Calculated properties

Within r2SCAN on r2SCAN+rVV10 geometries, a surface Cu atom (bonded to 9 Cu, and to Co of the adsorbate; level with the adsorbate-free surface's top heavy atom; one of 3 alike) beside the adsorbed product of the step Co(C5H5)(CO)* → Co(C5H5)* + CO* (earlier: CoCp(CO)2 dissociates at its bond to CO) on clean Cu(111) surface (coverage 1.14 per nm²) (remark: may be in another magnetic state; the product may have lower forms) is found to have a Bader atomic charge q(Cu) in the electronic ground state of -0.08 e and a QTAIM charge of Cu in the presence of the core hole, including the hole's charge of 0.41 e.